DFT results

Calculations on thermal ALD of TiSi2 on Si-terminated C54-TiSi2(111) from TiBr4, then Si2H6 (doses: 10 Pa for 2 s then 100 Pa for 10 s, with 5 s purges) with a mean-field microkinetic model on optB88-vdW//rev-vdW-DF2 (worse than guessing on published processes) (remark: this model missed its lab check; some by-products' volatility is assumed; saturation is unsure, as dense layers rebuild the surface; no growth of TiSi2; that may be false, as this functional puts deposition too far uphill) yield a net number of Si atoms deposited per unit area per cycle at 100 °C of 0.00 atoms/nm², a net number of Ti atoms deposited per unit area per cycle at 100 °C of 0.00 atoms/nm², a net number of Si atoms deposited per unit area per cycle at 200 °C of 0.067 atoms/nm², a net number of Ti atoms deposited per unit area per cycle at 200 °C of 0.033 atoms/nm², a net number of Si atoms deposited per unit area per cycle at 300 °C of 0.066 atoms/nm² and a net number of Ti atoms deposited per unit area per cycle at 300 °C of 0.033 atoms/nm².

Calculations on thermally activated (plasma-free) ALD of WSi2 on tetragonal WSi2(112) with Si termination, half-cycles in the order WOCl4, SiH4 (doses: 10 Pa for 2 s then 100 Pa for 10 s, with 5 s purges) with a mean-field microkinetic model on rev-vdW-DF2 (worse than guessing on published processes) (remark: this model missed its lab check; some by-products' volatility is assumed; saturation is unsure, as dense layers rebuild the surface; no growth of WSi2, with solid SiO2 favoured; that may be false, as this functional puts deposition too far uphill) yield a net number of Si atoms deposited per unit area per cycle at 400 °C of 0.00 atoms/nm² and a net number of W atoms deposited per unit area per cycle at 400 °C of 0.00 atoms/nm².